ωB97M-V/SMD//B3LYP-D4 run on TS2 of Ge-O bond cleavage in the GeO2 model cluster Ge(OGeH3)(OH)2-OGeH3 under aqueous acid hydrolysis with H3O⁺, 3 further explicit waters, etchant at 1 mol/L, associative path; at this point: H transfer finished: Ge(central)–O(leaving) Wiberg index = 0.37, partial charge on the central Ge from IAO population analysis = 1.74 e, net atomic charge of the leaving O from IAO population analysis = -0.76 e
ωB97M-V/SMD//B3LYP-D4 run on first transition state (TS1) in the aqueous reaction of H2O with Ge(OH)3-OGe(OH)3 (GeO2 model cluster, Ge-O bond cleavage), 1 further explicit water, in pure water, associative path; at this point: Ge-O forms finished: Ge(central)–O(leaving) Wiberg index = 0.72, partial charge on the central Ge from IAO population analysis = 1.76 e, net atomic charge of the leaving O from IAO population analysis = -0.94 e, Wiberg bond index of the forming Ge–O bond = 0.15